First-principles data

crystal, space group, case, functional, calculated energy gap [eV], experiment
ordered GaSb0.5As0.5, "Pmn2_1, #31", -, DFT-HSE06, 0.47, "GaSb0.5As0.5 (alloy, F-43m): band gap 0.81 eV"
A-type Sc2O3, -, -, DFT-HSE06, 5.20, "Sc2O3 (cubic, Ia-3): band gap 6.0 eV"
SiMnSe4, "C2/m, #12", under biaxial strain of -1% in the (100) plane, HSE12s, 0.00, -
Sr4Sb2S, I4/mmm, -, DFT-PBEsol, 0.77, -
Fe2Ni9Pb, "P4/mmm, #123", -, PBEsol+DMFT, 0.00, -
AlSBr, "P2_1/m, #11", -, DD-RSH-CAM, 5.24, -
Sn2WMoSe8, P3m1, -, DFT-HSE06, 0.00, -
MgGaAlSe2TeS, P1, P1 order with 100% unlike pairs, DFT-PBEsol, 1.93, -